At the r2SCAN+U level, rhombohedral CdMnO₂ (space group R3̄m) shows a largest local moment of 4.28 μB, a saturation magnetisation μ_0M_s of 0.00 T and an energy by which FM order is favored over the best competing order of -18 meV per magnetic atom.
At the r²SCAN level, hexagonal Y₇CmB₁₆ (space group P6/mmm) shows a shear modulus of 154 GPa and a Young's modulus of 352 GPa.
According to r²SCAN, the (1-13) surface of Li7AlNb2O10 (space group P-1) has a surface energy per unit area of 0.96 J/m2.
At the HSE06+D3 level, rhombohedral Pb₂Sb₃O₉F (space group R3̄) shows a theoretical band gap of 3.81 eV.